DFT results

HfTaPtSe6, As substituting for Se (next to 1 Hf and 2 Ta) in a sheet, 1 in 18 by r2SCAN (remark: doubtful) → near-Fermi-level density of states (DOS, window half-width ≈ 0.4 eV) 0.297 states/eV per atom
B2AsSb (space group R3m) by r2SCAN (remark: doubtful: it includes the strain energy of another functional's geometry) → enthalpy of formation 0.18 eV per atom
ordered Ge0.9Si0.1 (space group R3m), point defect V_Ge^{0} (site 5 of 9), Si-rich environment, 40 atoms per supercell by PBEsol → defect formation energy 2.08 eV
ScGe2SbTe5 (space group P3m1), point defect V_Te^{0} (next to 3 Sb), 36-atom supercell, elemental reference states by PET-OMat-S (machine-learned potential) (remark: doubtful: it includes the strain energy of another functional's geometry) → defect formation energy 1.32 eV